First-principles data

Calculations on SiI2 on the Si-terminated (110) surface of Mo5Si3 with rev-vdW-DF2 yield a shortest interfacial Si–Mo bond, adsorbate Si to surface Mo of 2.50 Å and a length of the I–Si bond in the adsorbed state of 2.51 Å. With rev-vdW-DF2 on r2SCAN+rVV10 geometries, we obtain for single Hf atom on freestanding pristine monolayer InSe (remark: the same calculation in r2SCAN+rVV10 missed its lab check; the atom pulls one of the sheet's from its place; a lower state that displaces an atom of the sheet isn't counted) a binding energy at the most stable site, relative to the free atom (positive = bound) of 4.75 eV. With ωB97X-D3(BJ), we obtain for the transition state of the gas-phase reaction Si(CH3)3(N(CH3)2) + SiH3NHSiH3 → Si(CH3)3(N(SiH3)2) + HN(CH3)2 (singlet path; second reactant: a molecular model of an imide bridge; surface modeled: silicon nitride) an abs(ν_imag) of 146 cm^-1 and a Hirshfeld partial charge summed over the first reactant's atoms of 0.37 e. With ωB97M-V//ωB97X-D3(BJ), we obtain for loss of neutral NH2 from Ir(NH2)2⁻ to form Ir(NH2)⁻ in the gas phase (remark: not checked against measurements) an energy change on dissociation at 0 K of 3.78 eV. Calculations on an O atom (bonded to 1 In, 1 Ga and 1 Zn at 1.82 to 2.17 Å) in low-density amorphous InGaZnO4 (5.24 g/cm³) (sample 3, generated by quenching, no defect introduced) with r2SCAN (remark: such values missed their lab check; a learned potential made the glass) yield a ¹⁷O NMR quadrupolar coupling parameter C_Q of 4.27 MHz and a quadrupolar asymmetry parameter η_Q of 0.09. With ωB97M-V//r2SCAN+rVV10, we obtain for MeNH2 adsorbed on amorphous Al2O3 with 7.2 OH per nm² (molecular adsorption, coverage 0.90 nm⁻²) (remark: not checked against measurements; one small patch, and a learned potential made the glass; the surface is metastable, as it has a lower form) an electronic adsorption energy ΔE_ads, exothermic negative of -1.45 eV. With RPBE on rescaled rev-vdW-DF2 geometries, we obtain for Al-terminated NiAl(100) with one Al atom in the surface plane replaced by O (off-site relaxation of O) (remark: the same calculation in rev-vdW-DF2 missed its lab check on pure metals; metastable, as the impurity lies over 1 eV lower away from the site) an energy of segregation from the corresponding site 5.7 Å deep to this site (negative if favorable) of -2.61 eV. Calculations on the reaction Ru(EtCp)2 → C14H17Ru* + H* (by C-H scission; Ru(EtCp)2 = bis(ethylcyclopentadienyl)ruthenium) at a full inhibitor layer of pyridine (bound by pyridine → pyridine*; 2.5 per nm²), less one molecule per cell, on clean Ru(0001) surface (supercell area of 1.57 nm²) with optB88-vdW//r2SCAN+rVV10 (remark: not checked against measurements) yield a TS energy relative to separated reactants of 0.12 eV, an activation energy E_a referenced to the adsorbed state of 1.47 eV, a transition-state destabilization by the inhibitor (positive if raised), inhibited minus uninhibited surface at their respective best sites of 1.79 eV and a ΔE_r for forming the adsorbed products from the non-interacting reactants of -0.30 eV. Calculations on wurtzite Al0.75Sc0.25N with titanium substituted on 18.8% of cation sites and a compensating cation-vacancy concentration of 6.25% of cation sites (fully relaxed, single Al24Sc12Ti9N48 SQS, single domain) with r2SCAN (remark: not checked against measurements) yield an elastic stiffness C11 of 277 GPa, an elastic stiffness C12 of 149 GPa, an elastic stiffness C13 of 126 GPa, an elastic stiffness C33 of 136 GPa and an elastic stiffness C44 of 104 GPa. With r2SCAN, we obtain for an O atom (neighbours Ga at 1.83 Å (which has 3 O), Ga at 1.89 Å (5 O), Ga at 1.99 Å (5 O); 2.93 Å from the defect) at an O vacancy (charge +1; the missing O was bonded to 3 Ga; nearest metals Ga at 1.8 Å, Ga at 1.8 Å, Ga at 2.1 Å, Ga at 3.6 Å and Ga at 3.7 Å) in amorphous ternary oxide containing indium and gallium in a mole ratio of 1 to 5 (remark: not checked against measurements; a learned potential made the glass; this form is never the stable one in HSE06) a one-third of the trace of the ¹⁷O hyperfine tensor of -52.4 MHz, a smallest-magnitude principal value of the ¹⁷O hyperfine tensor of -40.3 MHz, a principal value of A(¹⁷O) with the second-largest magnitude of -40.6 MHz and a principal ¹⁷O HFCC (largest in magnitude) of -76.3 MHz. Calculations on the gas-phase dissociation V(O)Me2 → V(O)Me + CH3 with ωB97M-V//ωB97X-D3(BJ) (remark: not checked against measurements) yield a bond dissociation energy D_0 of 2.45 eV. Calculations on an isolated pair of neutral Be and In atoms (lowest electronic state found, relative to the separate atoms) with scalar-relativistic Hartree-Fock (remark: not checked against measurements) yield a two-body interaction energy at 0.9 Å separation of 63.45 eV, a two-body interaction energy at 1 Å separation of 41.75 eV, a two-body interaction energy at 1.1 Å separation of 28.37 eV, a two-body interaction energy at 1.2 Å separation of 19.74 eV, a two-body interaction energy at 1.3 Å separation of 13.92 eV and a two-body interaction energy at 1.4 Å separation of 9.850 eV.